DFT results

## amorphous In-Zn-O with In:Zn = 1:1, O atom (bonded to 2 In and 2 Zn; 3.37 Å from the defect) at interstitial H (charge -1; as a hydroxyl; nearest metals Zn at 2.4 Å, Zn at 2.5 Å, Zn at 2.6 Å, Zn at 2.8 Å and In at 3.3 Å)
HSE06 on r2SCAN geometries results
remark: such values missed their lab check; a learned potential made the glass; it may ionize in a larger cell; metals trap two of the electrons, and in HSE06 such forms are almost never as stable as charge +1
quadrupole coupling C_Q of ¹⁷O: -1.03 MHz

## amorphous indium gallium zinc oxide with an atomic ratio of In:Ga:Zn = 2:1:3, O atom (bonded to 2 In and 2 Zn; 3.37 Å from the defect) at an O vacancy (charge 0; the missing O was bonded to 1 Ga and 2 Zn; nearest metals Ga at 1.4 Å, Zn at 1.5 Å, Zn at 2.1 Å, Zn at 3.1 Å and In at 3.5 Å)
r2SCAN results
remark: such values missed their lab check; a learned potential made the glass
quadrupole coupling C_Q of ¹⁷O: 2.03 MHz
field-gradient asymmetry η: 0.43

## amorphous In-Ga-Zn oxide (In:Ga:Zn = 1:1:4), O atom (bonded to 1 In and 3 Zn; 2.67 Å from the defect) (the higher in coupling of 2 such) at an O vacancy with one H 4.2 Å away (charge -1; as H on metal; the missing O was bonded to 4 Zn; the metals nearest to the vacant site are Zn at 1.5 Å, Zn at 1.7 Å, In at 2.1 Å, Zn at 2.7 Å and Zn at 3.3 Å)
HSE06 on r2SCAN geometries results
remark: such values missed their lab check; a learned potential made the glass; it may ionize in a larger cell; metals trap two of the electrons, and in HSE06 such forms are almost never as stable as charge +1
quadrupole coupling C_Q of ¹⁷O: 2.73 MHz

## amorphous indium gallium zinc oxide with an atomic ratio of In:Ga:Zn = 3:2:1, O atom (bonded to 2 In, 1 Ga and 1 Zn at 1.90 to 2.21 Å), sample 3, generated by quenching, no defect introduced
LAK on r2SCAN geometries results
remark: such values missed their lab check; a learned potential made the glass
quadrupole coupling C_Q of ¹⁷O: 2.49 MHz

## amorphous Ga-Zn-O with Ga:Zn = 5:1, O atom (bonded to 3 Ga at 1.85 to 1.89 Å) (the 2nd highest in coupling of 4 such), sample 8, generated by quenching, no defect introduced
r2SCAN with semicore states results
remark: such values missed their lab check; a learned potential made the glass
quadrupole coupling C_Q of ¹⁷O: 5.80 MHz

## amorphous Ga-Zn-O with Ga:Zn = 1:2, O atom (bonded to 1 Ga and 3 Zn; 2.94 Å from the defect) at an O vacancy holding one H (charge +1; as H on metal; the missing O was bonded to 1 Ga and 3 Zn; nearest metals Ga at 1.8 Å, Zn at 2.3 Å, Zn at 2.4 Å, Zn at 2.5 Å and Zn at 3.6 Å)
r2SCAN results
remark: such values missed their lab check; a learned potential made the glass; the sign means little, as η is near 1
quadrupole coupling C_Q of ¹⁷O: -1.48 MHz
field-gradient asymmetry η: 0.95

## a-In2O3, O atom (bonded to 4 In at 2.18 to 2.38 Å), sample 5, generated by quenching, no defect introduced
LAK on r2SCAN geometries results
remark: such values missed their lab check; a learned potential made the glass
quadrupole coupling C_Q of ¹⁷O: 3.80 MHz

## amorphous In-Ga-O with In:Ga = 1:2, O atom (bonded to 2 In and 1 Ga; 3.29 Å from the defect) at an O vacancy (charge 0; the missing O was bonded to 2 In and 1 Ga; nearest metals Ga at 1.6 Å, In at 1.7 Å, In at 2.7 Å, In at 2.9 Å and Ga at 3.4 Å)
LAK on r2SCAN geometries results
remark: such values missed their lab check; a learned potential made the glass
quadrupole coupling C_Q of ¹⁷O: 5.46 MHz

## amorphous indium gallium zinc oxide with an atomic ratio of In:Ga:Zn = 2:3:1, O atom (bonded to 2 Ga and 1 Zn; to 2 Ga and 2 Zn without the defect; 3.72 Å from the defect) at interstitial H (charge -1; as a hydroxyl; nearest metals Zn at 2.3 Å, Ga at 2.5 Å, In at 2.7 Å, In at 3.0 Å and Ga at 3.1 Å)
HSE06 on r2SCAN geometries results
remark: such values missed their lab check; a learned potential made the glass; it may ionize in a larger cell; metals trap two of the electrons, and in HSE06 such forms are almost never as stable as charge +1; includes a lasting rearrangement of the glass
quadrupole coupling C_Q of ¹⁷O: 5.91 MHz

## amorphous In-Zn-O with In:Zn = 1:2, O atom (bonded to 1 In and 3 Zn; 3.64 Å from the defect) at an O vacancy holding one H (charge +1; as H on metal; the missing O was bonded to 1 In and 3 Zn; nearest metals Zn at 1.9 Å, Zn at 1.9 Å, In at 2.4 Å, Zn at 2.8 Å and In at 3.0 Å)
LAK on r2SCAN geometries results
remark: such values missed their lab check; a learned potential made the glass; includes a lasting rearrangement of the glass
quadrupole coupling C_Q of ¹⁷O: -1.77 MHz

## amorphous In-Zn oxide (In:Zn = 2:1), O atom (bonded to 4 In; 3.88 Å from the defect) at interstitial H (charge -1; as a hydroxyl; nearest metals In at 2.4 Å, In at 2.6 Å, Zn at 2.7 Å, Zn at 2.7 Å and In at 2.8 Å)
r2SCAN results
remark: such values missed their lab check; a learned potential made the glass; it may ionize in a larger cell; metals trap two of the electrons, and in HSE06 such forms are almost never as stable as charge +1
quadrupole coupling C_Q of ¹⁷O: 1.78 MHz
field-gradient asymmetry η: 0.61

## amorphous Ga-Zn-O with Ga:Zn = 1:1, O atom (bonded to 2 Ga and 2 Zn at 1.89 to 2.07 Å), sample 3, generated by quenching, no defect introduced
LAK on r2SCAN geometries results
remark: such values missed their lab check; a learned potential made the glass
quadrupole coupling C_Q of ¹⁷O: 2.00 MHz